First-principles data

PBE0-D3(BJ) predicts that the gas-phase reaction Nb(NMe2)5 + H2 → NbH(NMe2)4 + HNMe2 (remark: not checked against measurements) has a one-step barrier height in enthalpy at 298 K with respect to the free reactants of 83.2 kJ/mol and an activation entropy ΔS‡ at 298 K and 1 bar, elementary step, referenced to the isolated reactants of -112 J/(mol K).
LC-ωPBE-D3(BJ)/SMD//B3LYP-D4 predicts that the aqueous reaction CH3C(O)OOH + SiH(SiH3)3 → CH3COOH + Si(OH)(SiH3)3 (undissociated molecules at 1 mol/L in pure water, no explicit solvent) (remark: checked against only a few measurements) has a G(products) − G(reactants) at 25 °C of -396.7 kJ/mol.
a collision-limit estimate on ωB97M-V//PBE0-D3(BJ) gives the gas-phase reaction Te(OH)2 → Te(OH) + OH (remark: not checked against measurements) an upper limit of log10 k∞ (k∞ in s⁻¹) at 200 °C of -13.3, an upper limit of log10 k∞ (k∞ in s⁻¹) at 300 °C of -7.9 and an upper limit of log10 k∞ (k∞ in s⁻¹) at 400 °C of -4.1.
r2SCAN on PBEsol geometries gives randomly distributed substitutional Si on Zr sites in ZrN (Fm-3m) (24% of Zr sites, equivalent to 12.0 per 100 total lattice sites) (remark: the lattice partly rebuilt itself on relaxing) an electronic density of states at the Fermi energy, N(E_F) of 0.29 states/(eV atom).
PBEsol gives anatase-type TiO2 containing 1 oxygen vacancy and 2 Ti-site Al for every 8 formula units (lowest arrangement found, (001) film at -2% biaxial strain, space group P-1, the ideal anatase cell's axes a ≤ b) (remark: the same calculation in r2SCAN+rVV10 missed its lab check; the anatase cell is partly reconstructed; functionals give different forms of the anatase cell; its symmetry isn't settled; r2SCAN+rVV10 missed a lab check of how strain shifts anatase's soft mode) a soft-mode frequency (E ∥ a) of 13 cm⁻¹, a frequency of the soft mode polarized along b of 86 cm⁻¹, a wavenumber of the soft transverse optical phonon polarised along c of 86 cm⁻¹, a fraction of the a-axis ionic permittivity due to the soft mode of 0.11, a fraction of the b-axis ionic permittivity due to the soft mode of 0.12 and a soft-mode share of the c-axis lattice permittivity of 0.10.
ωB97M-V//ωB97X-D3(BJ) gives gaseous SF3Cl (name: chlorotrifluorosulfur) (remark: not checked against measurements; spin-contaminated) a vertical detachment energy of the anion of 4.30 eV.
optB88-vdW on rev-vdW-DF2 geometries predicts that an ordered monolayer of the carboxylic acid C9H18O2 (R-COOH → RCOO* + ½ H2, R = octyl) on bare Mo(110) (3.58 molecules per nm², 1 per cell) (remark: this kind of calculation missed its lab check; such changes were mostly too negative; noisy by about 0.05 eV; a carboxylate has bent over, and binds through its carbon too) has a work function change upon coating of -0.88 eV.
PBE0-D3(BJ)//ωB97X-D3(BJ) gives the formation of the GaHF⁺/F⁻ ion pair in electron collisions with free GaHF2 molecules (remark: not checked against measurements) a minimum energy thermochemically required for the reaction at 0 K of 10.04 eV.
r2SCAN + defect scattering theory gives Cl on Al's site in Al3Ta (I4/mmm) (the 2b Al site, D022 structure) (remark: not checked against measurements; only the initial slope, as a whole at.% may add far less; spin-orbit coupling would change it) a Tr(Δρ_0)/(3c) (c → 0) of 212 μΩ cm per at.%, a Δρ_0,a/c in the dilute limit of 236 μΩ cm per at.% and a dilute-limit defect resistivity per at.% for current along c of 165 μΩ cm per at.%.
RPBE predicts that the (103)[010] symmetric tilt grain boundary in WSi2 with the C11b structure (remark: not checked against measurements) has an interfacial work of separation of 3.61 J m⁻².
r2SCAN-D4//PBE0-D3(BJ) predicts that the gas-phase reaction Hf(CH3O)(MeCp)2(CH3) → Hf(MeCp)2(CH3) + CH3O (remark: not checked against measurements) has an enthalpy of reaction at 298 K of 425.3 kJ/mol.
r2SCAN gives ZrO2 (polar orthorhombic Pca2₁) doped with Sc on 6.25% of the cation sublattice and charge-balanced by vacancies on 1.56% of O sites (biaxially strained (+1%) (111) film, single Zr30Sc2O63 SQS, coherent polarization reversal, O-crossing path through Pbcm (cation planes traversed)) (remark: the same calculation in r2SCAN+rVV10 missed its lab check; real films switch at far lower fields) an E_c,int from the path's maximum slope, forward direction of 15.9 MV/cm and an intrinsic coercive field from the maximum slope of the switching path, backward of 15.6 MV/cm.
ωB97M-V//ωB97X-D3(BJ) predicts that the gas-phase dissociation Ir(hfac)(CO)2⁻ → Ir(CO)2⁻ + hfac (hfac: hexafluoroacetylacetonato) (remark: not checked against measurements) has an energy of dissociation at 0 K of 4.95 eV.
r2SCAN+rVV10 predicts that a rutile TiO2 supercell (8 formula units) with 1 Si substituting for Ti (film orientation (110), coherent with RuO2 substrate, space group P1, ideal rutile basis with a ≤ b) (remark: not checked against measurements; for one orientation of the dopants) has a lattice parameter along the a axis of 4.457 Å, a cell length b of 4.459 Å, a unit-cell edge length c of 3.106 Å, a V_f.u. of 30.86 Å³ and a largest departure of a unit-cell angle from 90° of 0.2 °.
r2SCAN predicts that an O atom (bonded to 3 In and 1 Ga; to 2 In and 1 Ga without the defect; 2.82 Å from the defect) at interstitial H (charge +1; as a hydroxyl; nearest metals In at 2.5 Å, In at 2.7 Å, In at 2.7 Å, Ga at 2.8 Å and Ga at 2.9 Å) in amorphous In-Ga mixed oxide with a molar In-to-Ga ratio of 3:1 (remark: such values missed their lab check; a learned potential made the glass; includes a lasting rearrangement of the glass) has a ¹⁷O QCC (C_Q) of 2.78 MHz and a η_Q of 0.44.
optB88-vdW//r2SCAN+rVV10 predicts that MoCl5 adsorbed on clean Cu(111) (surface cell area 0.88 nm²) (remark: not checked against measurements) has a molecular adsorption energy, E(surface + molecule) − E(surface) − E(molecule) of -2.68 eV.
ωB97M-V//ωB97X-D3(BJ) gives gaseous Ir(PF3) (name: (trifluorophosphine)iridium) (remark: not checked against measurements) a vertical ionisation energy (VIE) of 8.48 eV and an IP_ad of 8.20 eV.
B3LYP-D4/C-PCM with no outer waters gives aqueous-phase C7H4NO4⁻ (singlet, protonated at ring N; ligand, in any protonation state: dipicolinate) a largest harmonic vibrational wave number ν̃ of 3425 cm⁻¹.
B3LYP-D4/C-PCM with no outer waters predicts that the aqueous [Zn(C4H4NO2)(H2O)5]⁺ ion (octahedral, singlet, ligand bound by 1 amide N; ligand, in any protonation state: succinimidate) has a bond length from Zn to the ligand's amide N of 2.094 Å, a minimum Zn–O(H2O) bond distance of 2.130 Å and a maximum Zn–O distance to coordinated water of 2.185 Å.
ωB97M-V//ωB97X-D3(BJ) predicts that the gas-phase dissociative ionization e⁻ + Rh(MeCp)(cod) → Rh(MeCp) + cod⁺ + 2 e⁻ (cod: 1,5-cyclooctadiene) (remark: not checked against measurements) has a minimum energy thermochemically required for the reaction at 0 K of 12.00 eV.
HSE06 predicts that an O vacancy with added N near the interface of amorphous SiO2 on amorphous InGaZnO4 (model 2) (5.7 Å into the amorphous SiO2 from interface 1) (remark: one site in one model; this method missed its lab check) has a +1/0 CTL referenced to the VBM of amorphous InGaZnO4 of 0.25 eV and a 0/-1 CTL referenced to the VBM of amorphous InGaZnO4 of 2.48 eV.
r2SCAN predicts that an In atom (neighbours O at 2.12, 2.15, 2.17, 2.26 and 2.30 Å; nearest metal Ga at 3.23 Å; 1.9 Å from the defect) at an O vacancy holding one H (charge 0; as H on metal; the missing O was bonded to 3 In and 1 Zn; nearest metals In at 1.9 Å, Ga at 1.9 Å, In at 2.5 Å, In at 3.0 Å and Zn at 3.0 Å) in amorphous mixed oxide of indium, gallium and zinc in the atomic proportions 4:1:1 (remark: not checked against measurements; a learned potential made the glass; the structure isn't a minimum in HSE06; it may ionize in a larger cell; this method's Ga and In couplings were 30 to 70% too small in two measured radicals; the isotropic part lacks core polarization; this form is never the stable one in HSE06) has a ¹¹⁵In isotropic hyperfine coupling constant of 1225 MHz, a ¹¹⁵In A-tensor principal value (smallest by absolute value) of 1175 MHz, an intermediate-magnitude principal value of the ¹¹⁵In hyperfine tensor of 1179 MHz and a principal hyperfine parameter A_ii of ¹¹⁵In (largest in magnitude) of 1322 MHz.
HSE06 predicts that interstitial F in InGaZnO4 (P2/m) (with its cations ordered, in its lowest form at each charge) (remark: the supercell may bias an open shell's anisotropy; not checked against measurements) has a dE_f/dε for biaxial strain in the (001) plane, tension positive, q = 0 of -172 meV/% and a formation energy change per unit tensile strain under [100] uniaxial stress, defect charge 0 of -45 meV/%.
scalar-relativistic r2SCAN predicts that a neutral K atom interacting with a neutral Zr atom in vacuum (most stable electronic state found) has an energy of the next electron configuration found above the lowest at 0.7 Å separation of 0.07 eV, an energy of the next electron configuration found above the lowest at 0.8 Å separation of 0.27 eV, an energy of the next electron configuration found above the lowest at 0.9 Å separation of 0.52 eV, an energy of the next electron configuration found above the lowest at 1 Å separation of 0.43 eV, an energy of the next electron configuration found above the lowest at 1.1 Å separation of 0.62 eV and an energy of the next electron configuration found above the lowest at 1.2 Å separation of 0.02 eV.
ωB97X-D3(BJ) gives the gas-phase oxidative addition Ir(EtCp) + NH3 → IrH(EtCp)(NH2) a Δ_rS(298 K, 1 bar) of -176.0 J/(mol K) and a ZPE contribution to the enthalpy of reaction of 7.8 kJ/mol.
RPBE//rev-vdW-DF2 predicts that bond scission in Ta(NH)Cl4* to give TaCl4* and NH* on the N-terminated ε-TaN(10-11) slab (remark: a bond is so stretched that an adsorbate may be little more than its pieces; the barrier may be far too high, as the path may not begin at the reactant's lowest pose) has an activation barrier relative to the adsorbed reactant of 1.18 eV.
transition-state theory on optB88-vdW//r2SCAN+rVV10 predicts that the reaction O-H* + MoOCl4 → O-MoOCl3* + HCl at a full inhibitor layer of ethanol (bound by EtOH + OH* → C2H5O* + H2O; 3.4 per nm²) on amorphous SiO2 surface bearing 4.1 OH groups per nm² (10 Pa gas pressure, 1.45 nm² cell) (remark: not checked against measurements; one patch of a glass that a learned potential made; the slab has a lower form; with estimated vibrations) has a log10 of the forward rate constant from the adsorbed state (s⁻¹) at 400 °C of -1.6.
HSE06 on r2SCAN geometries gives an O atom (bonded to 3 Zn at 1.83 to 1.95 Å) in amorphous Ga-Zn oxide (Ga:Zn = 1:5) (defect-free, quenched sample 1) (remark: such values missed their lab check; a learned potential made the glass) a ¹⁷O QCC (C_Q) of 6.51 MHz.
PBEsol gives Hf0.5Zr0.5O2:Zn (6.25 cat%) in the monoclinic P21/c phase with compensating V_O on 3.12% of sites (σ = 0, single SQS configuration, Hf15Zr15Zn2O62) a mean static dielectric constant at fixed strain of 18.9, an ε_min^S (static, smallest principal value) of 16.0, an intermediate principal static κ at fixed strain of 19.8 and a largest principal low-frequency dielectric constant, clamped (fixed strain) of 20.9.
HSE06 gives Ni at an interstitial site in 4H-SiC (most stable configuration of each charge state) (remark: not checked against measurements) a thermodynamic transition level ε(+1/0) relative to the valence band maximum at a hydrostatic volumetric strain of -1.5% of 0.669 eV, a thermodynamic transition level ε(+1/0) relative to the valence band maximum at a hydrostatic volumetric strain of +1.5% of 0.717 eV, a thermodynamic transition level ε(+1/0) relative to the valence band maximum under -2% biaxial strain in the (001) plane of 0.546 eV, a thermodynamic transition level ε(+1/0) relative to the valence band maximum under +2% biaxial strain in the (001) plane of 0.663 eV, a (+1/0) charge transition level above the VBM at -1% strain under uniaxial stress along [100], most favorable defect orientation of 0.622 eV and a (+1/0) charge transition level above the VBM at +1% strain under uniaxial stress along [100], most favorable defect orientation of 0.673 eV.
PBE0-D3(BJ) predicts that the gas-phase reaction ZrCl3(OMe) → ZrHCl3 + HCHO (remark: not checked against measurements) has an enthalpy of reaction at 298 K of 299.7 kJ/mol and a ΔS_rxn at 298 K and 1 bar of 152 J/(mol K).
optB88-vdW//rev-vdW-DF2 predicts that adsorbed Si2H6 on the Ru/Si-terminated (110) surface of CsCl-type RuSi (remark: the same calculation in rev-vdW-DF2 missed its lab check; an adsorbate has partly split) has an E_ads (negative if bound) of -2.54 eV and a formation energy with SiH4(g) and H2(g) as reference states of -2.41 eV.